Relaxed structures from a DFT study of Ni on In's site at the In core of the perfect 60° dislocation in InP (F-43m)

They can include metastable forms and reference structures, such as a clean host or a free molecule. Learned potentials proposed many of the starting structures, and made any amorphous part.

The defect in the dipole's cell (In287NiP288, charge -1), relaxed in r2SCAN:
576
Lattice="19.6787 -20.5315 -0.9592 23.5939 20.5315 0.4259 0 0 16.707" pbc="T T T"
P 25.834 -0.448 -0.262
In 28.196 0.467 -0.233
P 23.953 -3.836 -0.054
In 19.065 -2.966 -0.063
P 16.721 -3.869 0.039
In 26.371 -2.978 -0.037
P 21.718 -7.249 0.124
P 29.088 -7.199 0.14
In 24.125 -6.397 0.093
P 31.573 -3.61 0.09
P 21.496 -17.535 0.207
In 23.958 -16.659 0.2
P 24.129 -14.092 0.222
In 26.577 -13.26 0.229
P 26.639 -10.674 0.193
In 21.778 -9.81 0.198
In 29.075 -9.807 0.219
In 16.917 -6.406 0.205
In 31.517 -6.242 0.191
P 11.415 -0.624 0.234
In 16.784 -16.679 0.268
P 16.941 -14.124 0.332
In 19.336 -13.238 0.259
P 19.379 -10.681 0.258
In 14.636 -9.827 0.393
P 14.559 -7.3 0.405
In 34.158 -2.885 0.395
P 12.257 -10.679 0.528
In 12.06 -3.077 0.451
In 9.825 -6.611 0.637
P 42.086 -0.458 0.585
In 37.374 0.453 0.637
P 34.886 -0.399 0.702
P 7.409 -7.325 0.761
P 9.801 -4.122 0.798
P 37.976 2.963 0.764
In 5.347 -2.931 0.927
In 33.532 4.168 0.869
In 35.88 7.341 0.877
P 31.237 3.187 1.024
P 33.458 6.656 0.98
P 6.022 -0.443 1.136
In 1.275 0.466 1.103
In 31.016 10.689 1.102
In 8.56 0.386 1.161
P 9.207 2.899 1.193
In 28.675 7.346 1.195
P 28.622 9.874 1.212
Ni 31.071 1.106 1.309
In 11.795 3.605 1.281
P 11.773 6.251 1.258
P 26.323 6.42 1.312
In 14.19 7.206 1.325
P 14.208 9.82 1.26
P 21.486 9.814 1.343
In 16.642 10.677 1.326
In 23.885 10.691 1.309
P 16.717 13.262 1.325
P 23.947 13.25 1.341
In 26.34 14.153 1.294
In 26.492 3.87 1.37
P 19.121 6.391 1.389
In 21.527 7.251 1.378
In 19.163 14.099 1.363
P 19.379 16.662 1.427
P 26.534 16.704 1.388
In 21.836 17.548 1.433
P 14.93 -0.549 1.473
P 16.866 2.957 1.452
P 24.138 2.962 1.493
In 19.276 3.825 1.487
In 17.275 0.406 1.64
P 22.19 -0.455 1.748
P 29.694 -0.394 1.839
In 24.561 0.429 1.769
P 20.294 -3.844 2.045
In 22.68 -2.984 2.009
P 27.7 -3.798 2.08
In 15.505 -3 2.109
In 30.157 -2.905 2.132
P 25.378 -7.242 2.193
In 20.493 -6.396 2.206
In 27.801 -6.373 2.211
P 17.911 -17.573 2.344
In 20.333 -16.661 2.299
P 20.513 -14.102 2.341
In 22.931 -13.232 2.31
P 22.989 -10.665 2.288
P 30.275 -10.73 2.32
In 25.411 -9.816 2.273
P 18.114 -7.273 2.293
P 32.726 -7.174 2.308
In 15.786 -13.24 2.43
In 18.187 -9.821 2.351
In 35.19 -6.373 2.45
P 15.804 -10.698 2.469
In 13.361 -6.472 2.508
P 13.222 -3.951 2.518
P 35.354 -3.796 2.497
In 33.45 0.83 2.48
In 11.047 -9.904 2.636
In 37.866 -2.991 2.555
P 11.014 -7.395 2.708
P 38.479 -0.476 2.705
In 40.945 0.434 2.68
In 6.282 -6.437 2.868
In 8.77 -3.172 2.916
In 36.885 3.904 2.858
P 6.368 -3.902 2.996
P 34.476 3.158 2.97
P 36.991 6.439 2.954
In 29.997 3.945 3.127
In 32.247 7.373 3.103
P 2.418 -0.426 3.183
In 4.893 0.463 3.219
P 5.466 2.992 3.246
P 29.884 6.488 3.243
P 32.217 9.89 3.174
P 9.519 -0.729 3.282
In 7.981 3.794 3.276
P 8.099 6.379 3.281
In 10.567 7.183 3.334
In 13.004 10.74 3.333
In 27.447 10.728 3.309
In 13.563 0.26 3.438
P 13.142 2.842 3.393
P 15.455 6.368 3.431
In 25.126 7.273 3.403
P 17.861 9.812 3.42
P 25.071 9.827 3.39
In 20.282 10.667 3.432
P 20.358 13.233 3.446
P 27.479 13.267 3.37
In 22.775 14.112 3.437
P 27.691 2.986 3.453
In 15.561 3.781 3.509
P 22.743 6.396 3.47
In 17.879 7.235 3.468
P 22.996 16.67 3.51
In 25.417 17.588 3.489
P 20.533 2.969 3.594
In 22.919 3.84 3.561
In 28.232 0.48 3.746
P 18.556 -0.453 3.773
In 20.933 0.426 3.796
P 25.862 -0.448 3.855
P 23.95 -3.838 4.122
In 19.061 -2.971 4.112
In 26.365 -2.977 4.128
P 16.717 -3.876 4.215
P 21.717 -7.252 4.301
P 29.087 -7.199 4.317
In 24.125 -6.4 4.269
P 31.564 -3.606 4.285
P 21.498 -17.535 4.379
In 16.765 -16.684 4.431
In 23.958 -16.659 4.375
P 24.129 -14.092 4.397
In 26.577 -13.26 4.405
In 19.33 -13.242 4.433
P 19.376 -10.684 4.435
P 26.639 -10.674 4.369
In 21.776 -9.813 4.375
In 29.075 -9.807 4.395
In 16.91 -6.414 4.381
In 31.515 -6.239 4.377
P 11.416 -0.625 4.413
P 16.934 -14.128 4.506
In 34.143 -2.806 4.548
In 14.621 -9.843 4.568
P 14.553 -7.313 4.581
In 12.06 -3.078 4.629
P 34.638 -0.249 4.636
P 12.243 -10.707 4.707
P 42.1 -0.466 4.744
In 37.216 0.466 4.708
In 9.824 -6.612 4.815
P 7.408 -7.327 4.939
P 37.953 2.95 4.926
P 9.8 -4.123 4.976
In 5.347 -2.932 5.104
In 33.427 4.069 5.103
In 35.848 7.307 5.059
P 33.435 6.578 5.176
P 6.022 -0.444 5.312
In 8.559 0.385 5.339
In 1.283 0.465 5.273
P 31.083 3.177 5.287
In 28.678 7.332 5.329
In 31.015 10.688 5.278
P 9.208 2.898 5.37
P 11.773 6.252 5.435
P 14.208 9.821 5.438
P 28.623 9.863 5.376
In 11.796 3.605 5.459
In 26.491 3.856 5.531
P 26.327 6.408 5.482
In 14.19 7.207 5.503
P 21.487 9.812 5.52
In 16.642 10.676 5.502
In 23.887 10.689 5.485
P 23.947 13.248 5.518
P 16.72 13.261 5.494
In 19.166 14.098 5.536
In 26.342 14.15 5.472
P 16.869 2.956 5.63
P 19.122 6.39 5.567
In 21.529 7.249 5.556
P 19.381 16.66 5.594
P 26.535 16.7 5.565
In 21.837 17.542 5.603
P 14.93 -0.55 5.652
P 24.137 2.958 5.658
In 19.279 3.824 5.663
In 17.276 0.405 5.82
P 22.2 -0.455 5.911
In 24.577 0.425 5.895
P 29.321 -0.434 5.961
P 20.292 -3.844 6.221
In 22.677 -2.985 6.184
P 27.686 -3.808 6.256
In 15.505 -3.001 6.286
In 30.13 -2.897 6.312
In 31.376 0.891 6.341
In 25.41 -9.819 6.449
P 25.375 -7.246 6.37
In 20.493 -6.395 6.382
In 27.799 -6.381 6.388
P 17.904 -17.573 6.505
In 20.328 -16.662 6.468
P 20.511 -14.103 6.515
In 22.93 -13.233 6.485
P 22.988 -10.667 6.464
P 30.277 -10.727 6.497
In 18.188 -9.818 6.527
P 18.113 -7.27 6.47
P 32.73 -7.168 6.487
In 15.797 -13.231 6.607
P 15.806 -10.691 6.646
In 35.193 -6.356 6.605
P 35.364 -3.769 6.626
In 13.363 -6.474 6.684
P 13.223 -3.953 6.695
In 37.878 -2.972 6.718
In 11.048 -9.904 6.812
P 38.439 -0.446 6.769
In 40.922 0.437 6.804
P 11.016 -7.396 6.885
In 6.281 -6.44 7.046
In 34.025 0.682 6.985
In 36.929 3.926 7.035
In 8.77 -3.172 7.093
P 37.006 6.454 7.133
P 6.367 -3.904 7.173
P 34.543 3.167 7.17
In 32.256 7.38 7.282
P 2.418 -0.426 7.357
In 4.892 0.465 7.394
P 5.467 2.994 7.42
In 29.915 4.069 7.371
P 29.863 6.575 7.432
P 32.218 9.894 7.351
P 9.518 -0.729 7.46
In 7.981 3.796 7.452
P 8.1 6.381 7.457
In 10.568 7.185 7.51
In 13.006 10.743 7.512
In 27.452 10.713 7.482
P 27.48 13.256 7.545
In 13.563 0.259 7.617
P 13.143 2.842 7.571
P 15.456 6.368 7.608
P 22.749 6.391 7.645
In 17.88 7.234 7.645
In 25.132 7.269 7.575
P 17.862 9.812 7.596
P 25.072 9.823 7.565
In 20.283 10.668 7.609
P 20.358 13.235 7.622
In 22.775 14.113 7.614
P 27.654 3.003 7.653
In 15.564 3.781 7.686
In 22.925 3.834 7.737
P 22.994 16.671 7.685
In 25.415 17.589 7.663
P 20.539 2.968 7.77
P 18.568 -0.451 7.949
P 25.759 -0.476 8.047
In 20.949 0.425 7.969
In 28.076 0.488 8
P 23.941 -3.848 8.299
In 19.062 -2.97 8.29
In 26.355 -2.992 8.31
In 24.12 -6.407 8.447
P 16.718 -3.874 8.392
P 21.497 -17.535 8.549
In 23.958 -16.658 8.548
P 26.641 -10.672 8.545
P 21.714 -7.254 8.477
P 29.091 -7.193 8.495
P 31.578 -3.574 8.459
In 16.793 -16.679 8.61
P 24.13 -14.091 8.572
In 26.578 -13.258 8.581
In 19.338 -13.239 8.61
P 19.377 -10.682 8.611
In 21.777 -9.814 8.552
In 29.078 -9.804 8.572
In 16.911 -6.413 8.558
In 31.518 -6.225 8.551
P 11.416 -0.626 8.591
P 16.945 -14.123 8.683
In 14.622 -9.842 8.747
In 34.203 -2.895 8.739
P 14.554 -7.311 8.759
In 12.061 -3.079 8.805
P 12.244 -10.706 8.884
P 42.074 -0.45 8.893
In 37.468 0.436 8.938
In 9.824 -6.613 8.992
P 35.022 -0.428 8.998
P 7.409 -7.327 9.116
P 37.993 2.96 9.106
P 9.801 -4.124 9.153
In 35.852 7.308 9.238
In 5.344 -2.93 9.278
In 33.439 4.066 9.287
In 1.267 0.467 9.437
P 33.439 6.576 9.352
P 6.018 -0.442 9.489
In 8.556 0.387 9.515
P 9.207 2.899 9.546
P 31.071 3.224 9.461
In 28.668 7.346 9.548
In 31.016 10.687 9.458
In 11.795 3.607 9.635
P 11.774 6.253 9.612
P 14.209 9.824 9.615
P 28.62 9.874 9.566
In 26.34 14.151 9.643
In 26.472 3.871 9.743
P 19.125 6.389 9.743
P 26.319 6.418 9.67
In 14.191 7.208 9.679
In 21.532 7.248 9.731
P 21.488 9.812 9.696
In 16.642 10.685 9.673
In 23.888 10.688 9.66
P 23.947 13.248 9.695
P 16.715 13.274 9.661
In 19.162 14.107 9.707
P 26.532 16.702 9.74
P 14.936 -0.548 9.828
P 16.874 2.957 9.806
P 24.127 2.957 9.849
In 19.286 3.822 9.841
P 19.379 16.673 9.762
In 21.838 17.554 9.777
In 17.284 0.406 9.996
P 22.187 -0.458 10.104
P 29.317 -0.414 10.131
In 24.558 0.426 10.118
In 31.43 0.865 10.311
P 20.291 -3.845 10.398
P 27.687 -3.802 10.435
In 22.676 -2.986 10.364
P 25.377 -7.243 10.547
In 15.506 -3 10.463
In 30.128 -2.883 10.487
In 20.348 -16.658 10.647
P 22.991 -10.664 10.641
In 25.414 -9.816 10.627
P 18.113 -7.27 10.647
In 20.492 -6.396 10.56
In 27.8 -6.377 10.567
P 17.933 -17.569 10.685
P 20.521 -14.099 10.692
In 22.937 -13.23 10.662
P 30.276 -10.727 10.674
In 18.189 -9.817 10.704
P 32.727 -7.166 10.663
In 15.802 -13.231 10.783
P 15.808 -10.691 10.823
In 35.198 -6.387 10.798
P 35.381 -3.811 10.843
In 13.363 -6.472 10.861
P 13.224 -3.951 10.872
In 37.893 -2.991 10.906
In 11.049 -9.904 10.989
P 38.551 -0.484 11.028
In 40.995 0.435 11.019
P 11.016 -7.395 11.062
In 34.036 0.683 11.105
In 6.28 -6.432 11.219
In 36.939 3.923 11.21
P 6.366 -3.897 11.348
In 8.77 -3.17 11.268
P 34.555 3.162 11.346
P 37.012 6.451 11.308
P 2.401 -0.419 11.53
In 32.259 7.375 11.462
P 32.22 9.89 11.529
P 9.519 -0.727 11.635
In 4.881 0.466 11.569
P 5.461 2.994 11.597
In 7.978 3.795 11.629
In 29.945 4.029 11.62
P 8.099 6.381 11.634
P 29.875 6.548 11.624
P 13.144 2.843 11.746
In 10.566 7.184 11.687
P 25.069 9.828 11.745
In 13.003 10.744 11.687
In 27.443 10.733 11.661
P 27.477 13.271 11.722
In 13.565 0.261 11.79
P 27.661 3.008 11.844
P 15.458 6.369 11.783
P 22.745 6.394 11.827
In 17.881 7.239 11.818
In 25.126 7.274 11.765
P 17.861 9.817 11.768
In 20.282 10.674 11.783
P 20.354 13.243 11.796
In 22.772 14.119 11.788
In 25.413 17.592 11.839
In 15.565 3.781 11.861
In 22.926 3.837 11.929
P 22.99 16.679 11.86
P 20.539 2.969 11.953
P 18.566 -0.45 12.131
P 25.817 -0.453 12.24
In 20.946 0.426 12.161
In 28.155 0.513 12.233
P 23.947 -3.839 12.476
In 19.062 -2.97 12.468
In 26.361 -2.978 12.493
In 24.125 -6.4 12.624
P 16.718 -3.874 12.57
P 31.568 -3.572 12.636
P 21.499 -17.532 12.736
In 23.96 -16.658 12.73
P 26.641 -10.671 12.723
In 21.781 -9.81 12.728
In 29.078 -9.804 12.75
P 21.718 -7.25 12.654
P 29.09 -7.193 12.672
In 16.911 -6.413 12.735
In 31.515 -6.222 12.729
In 16.811 -16.677 12.784
P 24.131 -14.09 12.752
In 26.579 -13.258 12.759
In 19.345 -13.236 12.786
P 19.382 -10.679 12.787
P 11.417 -0.622 12.765
P 16.952 -14.121 12.858
In 14.621 -9.843 12.923
P 14.554 -7.312 12.935
In 34.184 -2.895 12.924
In 12.061 -3.075 12.982
P 12.244 -10.712 13.059
P 42.098 -0.457 13.116
In 37.447 0.439 13.12
In 9.826 -6.607 13.167
P 34.98 -0.417 13.153
P 7.409 -7.316 13.289
P 9.802 -4.119 13.328
P 38.013 2.956 13.273
In 35.848 7.3 13.412
In 5.344 -2.929 13.456
In 33.413 4.031 13.463
P 33.439 6.55 13.525
In 1.282 0.468 13.634
In 31.014 10.7 13.626
P 6.013 -0.44 13.663
In 8.553 0.386 13.69
P 9.205 2.898 13.722
P 31.107 3.057 13.65
In 28.663 7.365 13.711
P 28.618 9.89 13.737
In 11.794 3.605 13.81
P 11.773 6.251 13.788
P 14.21 9.819 13.788
In 23.885 10.696 13.838
In 26.339 14.155 13.825
In 26.495 3.864 13.947
P 19.121 6.393 13.919
P 26.323 6.415 13.85
In 14.191 7.205 13.854
In 21.528 7.253 13.91
P 21.485 9.817 13.872
In 16.645 10.674 13.855
P 16.72 13.259 13.852
P 23.944 13.255 13.87
In 19.165 14.1 13.892
P 26.53 16.706 13.918
P 14.932 -0.547 14.004
P 16.869 2.958 13.983
P 24.141 2.961 14.035
In 19.279 3.827 14.017
P 19.383 16.665 13.958
In 21.84 17.55 13.961
In 17.278 0.408 14.173
P 22.212 -0.448 14.286
In 24.592 0.432 14.304
P 29.373 -0.384 14.365
In 22.682 -2.98 14.541
P 20.296 -3.839 14.575
P 27.694 -3.797 14.61
In 15.507 -2.998 14.64
P 25.378 -7.241 14.724
In 20.497 -6.39 14.736
In 27.801 -6.372 14.743
In 30.131 -2.858 14.672
In 20.336 -16.66 14.831
In 22.933 -13.231 14.841
P 22.99 -10.664 14.819
In 25.413 -9.815 14.804
P 18.117 -7.265 14.823
P 32.73 -7.176 14.832
P 17.915 -17.57 14.876
P 20.516 -14.1 14.872
P 30.276 -10.729 14.851
In 18.195 -9.812 14.879
In 15.812 -13.222 14.956
P 15.814 -10.684 14.999
In 13.366 -6.469 15.037
In 35.195 -6.383 14.978
P 13.225 -3.948 15.048
P 35.371 -3.804 15.027
In 37.881 -2.985 15.091
In 11.054 -9.896 15.161
P 11.019 -7.388 15.237
P 38.489 -0.467 15.24
In 40.955 0.436 15.21
In 31.388 0.906 15.163
In 34.102 0.674 15.289
In 6.282 -6.436 15.399
In 8.77 -3.171 15.445
In 36.976 3.937 15.371
P 6.367 -3.9 15.525
P 34.606 3.165 15.498
P 37.023 6.464 15.482
In 32.258 7.403 15.609
P 2.415 -0.423 15.719
In 29.979 4.081 15.698
P 32.221 9.914 15.696
P 9.517 -0.728 15.81
In 4.891 0.465 15.752
P 5.465 2.994 15.777
In 7.98 3.795 15.807
P 8.099 6.38 15.812
P 29.874 6.586 15.786
In 27.447 10.727 15.844
P 13.141 2.842 15.923
In 10.567 7.183 15.864
In 25.127 7.281 15.937
P 25.069 9.833 15.92
In 13.005 10.737 15.861
P 27.478 13.267 15.9
In 13.562 0.26 15.967
P 27.717 2.99 16.026
In 15.561 3.781 16.038
P 15.455 6.368 15.96
P 22.745 6.397 16.001
In 17.878 7.235 15.998
P 17.861 9.813 15.951
In 20.281 10.67 15.962
P 20.356 13.237 15.978
In 22.773 14.116 15.969
P 22.992 16.675 16.043
In 25.414 17.591 16.02
P 20.534 2.972 16.126
In 22.92 3.84 16.103
P 18.564 -0.448 16.304
In 20.943 0.43 16.329
